Compound & Case & Functional & Remark & Result \\
\hline
Hf(HCl)Cp2NCl adsorbed on Hf/N-terminated HfN(100) & - & rev-vdW-DF2 & some starts fell apart, so it may be short-lived & Bader charge on the adsorbate (net) -1.31 e; ΔΦ upon adsorption (1 adsorbate per 1.54 nm²) 0.25 eV; top harmonic vibrational frequency of the adsorbed species 3160 cm⁻¹ \\
OOH adsorbed on Rh(111) precovered with 6.0 Cl per nm² & 1.01 nm² cell & rev-vdW-DF2 & an adsorbed state may be short-lived & Bader charge on the adsorbate (net) -0.45 e; adsorption-induced work function shift Δφ 0.30 eV; top harmonic vibrational frequency of the adsorbed species 3247 cm⁻¹ \\
SiH2(NEt2)2 adsorbed on 4H-SiC(0001), with one H on each top Si atom & molecular adsorbate, areal density 0.64 nm⁻² & r2SCAN+rVV10 & - & Bader charge on the adsorbate (net, positive for electron loss) -0.01 e; vacuum level shift ΔE$_{vac}$ due to adsorption -0.09 eV \\
MgCp2 adsorbed on chlorinated rutile TiO2(110), with 2.6 terminal Cl and 2.6 bridging Cl per nm² & molecular adsorbate, areal density 0.87 nm⁻² & r2SCAN+rVV10 & - & Bader charge on the adsorbate (net, positive for electron loss) 0.14 e; vacuum level shift ΔE$_{vac}$ due to adsorption -0.68 eV \\
SiClOCH$_{3}$ adsorbed on the Si-terminated HfSi(210) surface (b < c < a) & - & rev-vdW-DF2 & - & Bader charge on the adsorbate (net) -0.66 e; ΔΦ upon adsorption (1 adsorbate per 1.07 nm²) -0.41 eV; top harmonic vibrational frequency of the adsorbed species 3036 cm⁻¹ \\
CH4 adsorbed on fluorinated rutile GeO2(110), with 5.6 terminal F and 5.6 bridging F per nm² & coverage 0.93 per nm², intact & r2SCAN+rVV10 & - & Bader charge on the adsorbate (net, positive for electron loss) 0.02 e; vacuum level shift ΔE$_{vac}$ due to adsorption -0.06 eV \\
Ni(tmeda)Cl2 adsorbed on Al/Ni-terminated NiAl(110) precovered with 11.0 H per nm² & 1.64 nm² cell, tmeda: tetramethylethylenediamine & rev-vdW-DF2 & - & Bader charge on the adsorbate (net) -0.63 e; adsorption-induced work function shift Δφ -1.21 eV; top harmonic vibrational frequency of the adsorbed species 3058 cm⁻¹ \\
SiH$_{3}$ on Si-terminated CoSi$_{2}$(111) with 9.0 Cl atoms per nm² preadsorbed & in-plane cell area 1.12 nm² & rev-vdW-DF2 & the layer rearranges into a higher form than its reference, and a lower one may exist; may include a further rebuilding of the surface & Bader charge on the adsorbate (net) 0.11 e; adsorption-induced work function shift Δφ -0.53 eV; top harmonic vibrational frequency of the adsorbed species 2117 cm⁻¹ \\
Mo(PF$_{3}$)$_{6}$ adsorbed at 3.6 CH$_{3}$ nm⁻² precoverage on the Si-terminated tetragonal MoSi$_{2}$(112) surface & in-plane cell area 1.65 nm² & rev-vdW-DF2 & - & Bader charge on the adsorbate (net) -0.08 e; adsorption-induced work function shift Δφ -0.02 eV; top harmonic vibrational frequency of the adsorbed species 912 cm⁻¹ \\
CH$_{4}$ adsorbed on the hydroxylated (1$\bar{1}$02) surface of α-Al$_{2}$O$_{3}$ carrying 4.1 terminal and 4.1 bridging OH per nm² & molecular adsorbate, areal density 0.82 nm⁻² & r2SCAN+rVV10 & - & Bader charge on the adsorbate (net, positive for electron loss) 0.00 e; vacuum level shift ΔE$_{vac}$ due to adsorption 0.00 eV \\
N$_{2}$O adsorbed on Mo(110) with an O precoverage of 10.7 nm⁻² & in-plane cell area 1.12 nm² & rev-vdW-DF2 & the layer rearranges into a higher form than its reference, and a lower one may exist; an adsorbed state may be short-lived; it may split as it lands; the layer has a lower arrangement that the search missed & Bader charge on the adsorbate (net) -1.44 e; adsorption-induced work function shift Δφ 0.40 eV; top harmonic vibrational frequency of the adsorbed species 1053 cm⁻¹ \\
MeOH adsorbed on GaN(10-10), with one OH on each top Ga and one H on each top N & molecular adsorbate, areal density 1.01 nm⁻² & r2SCAN+rVV10 & - & Bader charge on the adsorbate (net, positive for electron loss) -0.02 e; vacuum level shift ΔE$_{vac}$ due to adsorption -0.23 eV \\
Ir(100) with adsorbed cyclo-CCCHCH(O)CHCH & - & rev-vdW-DF2 & - & Bader charge on the adsorbate (net) -0.81 e; ΔΦ upon adsorption (1 adsorbate per 1.19 nm²) -0.71 eV; top harmonic vibrational frequency of the adsorbed species 3079 cm⁻¹ \\
AlH(CH$_{3}$) adsorbed on θ-CuAl$_{2}$(101) (Al/Cu-terminated) & - & rev-vdW-DF2 & - & Bader charge on the adsorbate (net) 0.15 e; ΔΦ upon adsorption (1 adsorbate per 1.41 nm²) -0.14 eV; top harmonic vibrational frequency of the adsorbed species 3021 cm⁻¹ \\
SiHI$_{2}$ adsorbed at 6.4 CH nm⁻² precoverage on the Si-terminated tetragonal WSi$_{2}$(112) surface & in-plane cell area 1.24 nm² & rev-vdW-DF2 & the surface itself rearranges; the layer rearranges into a higher form than its reference, and a lower one may exist & Bader charge on the adsorbate (net) -0.24 e; adsorption-induced work function shift Δφ 0.46 eV; top harmonic vibrational frequency of the adsorbed species 2115 cm⁻¹ \\
AsH3 adsorbed on fluorinated rutile SnO2(110), with 4.7 terminal F and 4.7 bridging F per nm² & coverage 0.78 per nm², intact & r2SCAN+rVV10 & - & Bader charge on the adsorbate (net, positive for electron loss) 0.21 e; vacuum level shift ΔE$_{vac}$ due to adsorption -0.67 eV \\
TiBr4 adsorbed on Al-terminated γ-TiAl(110) precovered with 6.6 C2H5 per nm² & in-plane cell area 1.37 nm² & rev-vdW-DF2 & the surface itself rearranges; the program warned about an electronic state; may include a further rebuilding of the surface & Bader charge on the adsorbate (net) -0.17 e; adsorption-induced work function shift Δφ 0.59 eV; top harmonic vibrational frequency of the adsorbed species 378 cm⁻¹ \\
SiH2I adsorbed on Si-terminated NbSi2(10-12) precovered with 6.5 Br per nm² & 1.53 nm² cell & rev-vdW-DF2 & the surface itself rearranges; the layer rearranges into a higher form than its reference, and a lower one may exist & Bader charge on the adsorbate (net) 0.03 e; adsorption-induced work function shift Δφ 0.21 eV; top harmonic vibrational frequency of the adsorbed species 2180 cm⁻¹ \\
CoCp2 adsorbed on bare Al(111) & molecular adsorbate, areal density 0.91 nm⁻² & r2SCAN+rVV10 & some Bader basins are ill defined & Bader charge on the adsorbate (net, positive for electron loss) 0.15 e \\
CCHCH2CHCCHCO adsorbed on Pt(111) & - & rev-vdW-DF2 & - & Bader charge on the adsorbate (net) -0.27 e; ΔΦ upon adsorption (1 adsorbate per 1.29 nm²) -0.71 eV; top harmonic vibrational frequency of the adsorbed species 3031 cm⁻¹ \\
CH$_{3}$CNCH$_{2}$(ads) on the mixed Ni–Si termination of NiSi(010) (unit cell edges b < a < c) & - & rev-vdW-DF2 & - & Bader charge on the adsorbate (net) -1.66 e; ΔΦ upon adsorption (1 adsorbate per 1.16 nm²) -0.61 eV; top harmonic vibrational frequency of the adsorbed species 3026 cm⁻¹ \\
O$_{3}$ adsorbed on OH-terminated amorphous Ta$_{2}$O$_{5}$ (4.7 OH nm⁻²) & molecular adsorbate, areal density 0.79 nm⁻² & r2SCAN+rVV10 & the gap nearly closes, so it's sensitive to the cell and method; one small patch, and a learned potential made the glass; the surface is metastable, as it has a lower form & Bader charge on the adsorbate (net, positive for electron loss) -0.06 e; vacuum level shift ΔE$_{vac}$ due to adsorption 0.20 eV \\
C$_{2}$H$_{4}$/Ge(100)-(2×1)-H (one H bonded to each dimer atom) & molecular adsorbate, areal density 0.78 nm⁻² & r2SCAN+rVV10 & at best metastable, as a reacted form is lower in r2SCAN+rVV10 & Bader charge on the adsorbate (net, positive for electron loss) -0.01 e; vacuum level shift ΔE$_{vac}$ due to adsorption -0.08 eV \\
SiCl$_{3}$ on PF$_{3}$-precovered (1.9 nm⁻²) Ni-terminated δ-Ni$_{2}$Si(100), b<a<c & in-plane cell area 1.05 nm² & rev-vdW-DF2 & - & Bader charge on the adsorbate (net) -0.05 e; adsorption-induced work function shift Δφ 0.18 eV; top harmonic vibrational frequency of the adsorbed species 522 cm⁻¹ \\
TiO(CH$_{3}$CH(CH$_{3}$)O)2 on the N/Ti-terminated TiN(100) surface & - & rev-vdW-DF2 & - & Bader charge on the adsorbate (net) -0.54 e; ΔΦ upon adsorption (1 adsorbate per 1.34 nm²) -0.33 eV; top harmonic vibrational frequency of the adsorbed species 3012 cm⁻¹ \\
O$_{3}$/fluorinated MgO(111), 13.1 nm⁻² bridging F & molecular adsorbate, areal density 1.09 nm⁻² & r2SCAN+rVV10 & - & Bader charge on the adsorbate (net, positive for electron loss) 0.00 e; vacuum level shift ΔE$_{vac}$ due to adsorption 0.00 eV \\
C$_{2}$H$_{6}$ on fluorinated bixbyite Y$_{2}$O$_{3}$(111) (3.1 bridging F/nm²) & molecular adsorbate, areal density 0.52 nm⁻² & r2SCAN+rVV10 & - & Bader charge on the adsorbate (net, positive for electron loss) -0.02 e; vacuum level shift ΔE$_{vac}$ due to adsorption -0.14 eV \\
CH2CC adsorbed on Al/Cu-terminated η2-CuAl(001) (axes b < c < a) & - & rev-vdW-DF2 & - & Bader charge on the adsorbate (net) -2.22 e; ΔΦ upon adsorption (1 adsorbate per 1.23 nm²) 0.13 eV; top harmonic vibrational frequency of the adsorbed species 3039 cm⁻¹ \\
HCl adsorbed on Al/Co-terminated CoAl(110) precovered with 6.6 H per nm² & 0.91 nm² cell & rev-vdW-DF2 & - & Bader charge on the adsorbate (net) -0.11 e; adsorption-induced work function shift Δφ 0.52 eV; top harmonic vibrational frequency of the adsorbed species 2345 cm⁻¹ \\
CHCHCHCHC on Si-terminated Mo$_{5}$Si$_{3}$(110) & - & rev-vdW-DF2 & - & Bader charge on the adsorbate (net) -2.42 e; ΔΦ upon adsorption (1 adsorbate per 1.01 nm²) -0.51 eV; top harmonic vibrational frequency of the adsorbed species 3068 cm⁻¹ \\
Ta(CH3)3(NH)Cl2 adsorbed on N-terminated ε-TaN(10-11) & - & rev-vdW-DF2 & some starts fell apart, so it may be short-lived & Bader charge on the adsorbate (net) -1.51 e; ΔΦ upon adsorption (1 adsorbate per 1.12 nm²) 0.39 eV; top harmonic vibrational frequency of the adsorbed species 3273 cm⁻¹ \\
cyclo[CCHCHCHCHCH]/C54-TiSi$_{2}$(131), Si/Ti termination, axes a < b < c & - & rev-vdW-DF2 & - & Bader charge on the adsorbate (net) -1.11 e; ΔΦ upon adsorption (1 adsorbate per 1.11 nm²) -0.35 eV; top harmonic vibrational frequency of the adsorbed species 3104 cm⁻¹ \\